r2SCAN+rVV10 gives monoclinic InCrSe3 [#11] a hole mass (normal to the ab plane) of 0.31 m_e, a hole mass (along b) of 1.5 m_e and a hole mass (along a) of 2.7 m_e.
r2SCAN+rVV10 gives orthorhombic Sr(OH)2·H2O [#26] a hole mass (along c) of 2.6 m_e, a hole mass (along a) of 2.8 m_e and a hole mass (along b) of 42 m_e.